Simulation summary

| Formula | Symmetry | Case | Method | Remark | Result |
|---|---|---|---|---|---|
| (100)-oriented Pd7ScAs2 surface | I4/mmm | 4.0 Å film | PBEsol | - | density of electronic states g(E) within roughly 0.2 eV on either side of the Fermi level 0.530 states/eV per atom |
| (11-20)-oriented Al3Cu2Co surface | P3m1 | 5.4 Å film | vdW-DF-cx | - | density of electronic states g(E) within roughly 0.2 eV on either side of the Fermi level 0.688 states/eV per atom; spin polarization near E_F -45.45 %; largest local spin magnetic moment μ_spin 1.222 Bohr magnetons |
| FeCo4Pt | - | (10-10) film, about 10 Å thick | r²SCAN | - | density of electronic states g(E) within roughly 0.2 eV on either side of the Fermi level 0.720 states/eV per atom; spin polarization near E_F -61.40 %; largest local spin magnetic moment μ_spin 3.071 Bohr magnetons |
| (010)-oriented Al2MoTi surface | Imm2 | 8.4 Å film | HSE06 | - | density of electronic states g(E) within roughly 0.2 eV on either side of the Fermi level 0.505 states/eV per atom |
| PtCoSr2O6 | - | (100) thin film, about 8 Å thick | HSE06 | - | density of electronic states g(E) within roughly 0.2 eV on either side of the Fermi level 0.085 states/eV per atom; spin polarization near E_F 99.98 %; largest local spin magnetic moment μ_spin 2.518 Bohr magnetons |
| (010)-oriented Au5Pd6Fe surface | Cmmm | 17.9 Å film | r²SCAN | - | density of electronic states g(E) within roughly 0.2 eV on either side of the Fermi level 0.521 states/eV per atom; spin polarization near E_F -24.91 %; largest local spin magnetic moment μ_spin 3.663 Bohr magnetons |
| (010)-oriented RuSrSi2 surface | P21/m | 8.1 Å film | PBEsol | - | density of electronic states g(E) within roughly 0.2 eV on either side of the Fermi level 0.636 states/eV per atom |
| (010)-oriented Sn2Au3Pd2 surface | C2/m | 8.7 Å film | WC | doubtful | density of electronic states g(E) within roughly 0.2 eV on either side of the Fermi level 0.361 states/eV per atom |
| (10-10)-oriented Zn3PdY3Ge2 surface | P-62m | 17.8 Å film | r²SCAN | - | density of electronic states g(E) within roughly 0.2 eV on either side of the Fermi level 0.403 states/eV per atom |
| WTaS4 | Pmmn | two-dimensional crystal, 2 layers | r2SCAN+D3(BJ) | - | density of electronic states g(E) within roughly 0.2 eV on either side of the Fermi level 0.358 states/eV per atom |
| La2CaO2 | I4/mmm | - | LDA | - | density of electronic states g(E) within roughly 0.2 eV on either side of the Fermi level 1.091 states/eV per atom; G_VRH 17.79 GPa; Young's modulus E in the Hill approximation 44.98 GPa; elastic stiffness coefficient c11 85.08 GPa; elastic stiffness coefficient c12 14.36 GPa; elastic stiffness coefficient c13 20.10 GPa |
| (100)-oriented Zn2Au2Sr surface | P4/nmm | 6.8 Å film | r²SCAN | doubtful: the k-mesh, or the interpolation on it, may be too coarse | density of electronic states g(E) within roughly 0.2 eV on either side of the Fermi level 0.353 states/eV per atom |
| (110)-oriented Cr2CoTe4 surface | C2/m | 11.2 Å film | HSE06 | - | density of electronic states g(E) within roughly 0.2 eV on either side of the Fermi level 0.287 states/eV per atom; spin polarization near E_F 42.26 %; largest local spin magnetic moment μ_spin 3.660 Bohr magnetons |
| W5As4 | - | (110) film, about 14 Å thick | mBEEF | - | density of electronic states g(E) within roughly 0.2 eV on either side of the Fermi level 0.556 states/eV per atom |
| CaMgLa2 | P4/mmm | (110) surface, 14.1 Å film | WC | - | density of electronic states g(E) within roughly 0.2 eV on either side of the Fermi level 1.098 states/eV per atom |
| VMo2CrN4 | P-6m2 | (11-20) surface, 6.9 Å film | r2SCAN+rVV10 | - | density of electronic states g(E) within roughly 0.2 eV on either side of the Fermi level 0.650 states/eV per atom |
| (100)-oriented Ag8Sc surface | I4/mmm | 8.6 Å film | HSE06 | doubtful | density of electronic states g(E) within roughly 0.2 eV on either side of the Fermi level 0.406 states/eV per atom |
| (100)-oriented Al2PdPtLa surface | P4/nmm | 6.5 Å film | PBEsol | - | density of electronic states g(E) within roughly 0.2 eV on either side of the Fermi level 0.675 states/eV per atom |
| (110)-oriented NbTa3C surface | C2/m | 9.4 Å film | HSE06 | - | density of electronic states g(E) within roughly 0.2 eV on either side of the Fermi level 0.647 states/eV per atom |
| Zn5Cu4Pd | - | (110) thin film, about 8 Å thick, with Mg for the outermost Zn | r²SCAN | doubtful | density of electronic states g(E) within roughly 0.2 eV on either side of the Fermi level 0.366 states/eV per atom |
| (11-20)-oriented Ag2LaMg surface | P63/mmc | 9.6 Å film | WC | - | density of electronic states g(E) within roughly 0.2 eV on either side of the Fermi level 0.793 states/eV per atom |
| TiPdNiAu | - | (100) film, about 8 Å thick, with Ag for the outermost Au | PBEsol | - | density of electronic states g(E) within roughly 0.2 eV on either side of the Fermi level 0.832 states/eV per atom; spin polarization near E_F 3.63 %; largest local spin magnetic moment μ_spin 0.268 Bohr magnetons |
| Al2Ni2CoTi | - | (010) thin film, about 12 Å thick (on the ordered crystal's own axes), with Si for the outermost Al | PBEsol | - | density of electronic states g(E) within roughly 0.2 eV on either side of the Fermi level 0.638 states/eV per atom |
| MgScGa | P-62m | (10-10) surface, 6.0 Å film | SG4 | - | density of electronic states g(E) within roughly 0.2 eV on either side of the Fermi level 1.051 states/eV per atom |